At the PET-MAD-S 1.6 (machine-learned potential) level, a (100)-oriented surface of tetragonal Ta4Ir in No. 87 (10.7 Å film) shows a surface energy of 2.64 J/m2.